{"compound": "InGaS₃", "space_group": "Cmc2₁", "system": "S monovacancy (VS), 4a site (0, 0.06, 0.71), most favorable growth conditions for the defect", "method": "r2SCAN+rVV10 with HSE06 band edges", "remark": "further charges may be stable", "formation energy with Fermi level in mid gap [eV]": 1.56}
{"compound": "2H-BaNiO₃", "space_group": "P6₃/mmc", "system": "(112̄0) surface plane, terminated by O over BaNiO", "method": "r2SCAN+U", "filled surface states above valence top [eV]": 0.66, "tensile surface stress averaged over directions [N/m]": -0.2}